Computed values

crystal & space group & functional & mean distance from the N site to its 6 nearest neighbours [Å] \\
\hline
Y4AsN2Se & P2/m & r2SCAN & 2.521 \\